Simulation summary

trigonal Nb5Ta4 (space group #164); r2SCAN; density of states within about 0.2 eV of the Fermi level 1.325 states/eV per atom
YAg2Al (space group Fm-3m), (110) surface, 7.1 Å film; r2SCAN; surface energy 1.16 J/m2
rhombohedral Sc3Y3MgSe8 (space group #166); HSEsol; density of states within about 0.4 eV of the Fermi level 0.244 states/eV per atom
tetragonal NbY4N5 (space group #79), (110)-oriented surface, film thickness 15.8 Å; HSE06; density of states within about 0.2 eV of the Fermi level 0.278 states/eV per atom